Simulation summary

[r²SCAN+rVV10] L12 PtAu3, (100) slab: surface energy = 1.7 J/m2
[PBE] hexagonal BaAg5 (P6/mmm), (10-10) slab: surface energy = 0.6 J/m2